{"compound": "TaTlCsCl6", "space_group": "P3m1, trigonal", "method": "PBEsol", "K0 [GPa]": 11}
{"compound": "Zn2Pd2La", "space_group": "Fmmm, orthorhombic", "method": "r2SCAN", "K0 [GPa]": 97}
{"compound": "Mg2Pt3Si", "space_group": "R-3m", "method": "r2SCAN", "K0 [GPa]": 166}
{"compound": "Cs3ClBr2", "space_group": "P-3m1, trigonal", "method": "PBEsol", "K0 [GPa]": 13}